Computed values

The reaction O-AlMe(OiPr)* + H → O-AlMe* + iPrOH (ligand's removal by a hydrogen atom; following O-H* + AlMe2(OiPr) → O-AlMe(OiPr)* + CH4; the grafted Al is bonded to one O and one OH of the surface) on α-cristobalite SiO2(101) with 4.9 single silanols per nm² (1.63 nm² cell) was studied in transition-state theory on rev-vdW-DF2//r2SCAN+rVV10 (remark: not checked against measurements; the products lie above the transition state), where its log10 of the rate of crossing the barrier in s⁻¹ (from the gas at 1 Torr, per free site, 100 °C) equals -5.3, its log10 of the rate of crossing the barrier in s⁻¹ (from the gas at 1 Torr, per free site, 200 °C) equals -3.0, its log10 of the rate of crossing the barrier in s⁻¹ (from the gas at 1 Torr, per free site, 300 °C) equals -1.6 and its log10 of the rate of crossing the barrier in s⁻¹ (from the gas at 1 Torr, per free site, 400 °C) equals -0.6.